DFT results

zircon-type ZrSiO4, Rh incorporated on the Si sublattice by HSE06 → d_min(Rh–O), q = -1 1.89 angstrom, off-centre displacement of the Rh atom at charge -1 0.32 angstrom, d_min(Rh–O), q = -2 1.92 angstrom, off-centre displacement of the Rh atom at charge -2 0.57 angstrom, d_min(Rh–O), q = -3 1.95 angstrom, off-centre displacement of the Rh atom at charge -3 0.94 angstrom